DFT results

- O located at the Σ7 (0001) twist grain boundary of hcp Ru, 1 solute atom per 1.33 nm²: RPBE (remark: the same calculation in r2SCAN missed its lab check) impurity segregation energy at the preferred site with respect to an interstitial position in bulk Ru (negative = exothermic) -1.15 eV
- interfacial H at coincident Ru(0001)/TaN(0001) (WC type, Ta-terminated), one solute atom per 1.01 nm², with TaN strained 2.2% and 2.2% to fit a 16:13 surface-cell match at 13.9° rotation: RPBE (remark: not checked against measurements; an idealized interface, with no sites tried inside the TaN) impurity segregation energy at the preferred site with respect to an interstitial position in bulk Ru (negative = exothermic) -0.47 eV